Computed values

[r2SCAN] (001) rutile RuO2 surface, t_film = 6.2 Å: mean distance to the nearest neighbour = 1.861 Å, distance between the film's outermost nuclei = 4.571 Å, shortest distance between two atoms = 1.826 Å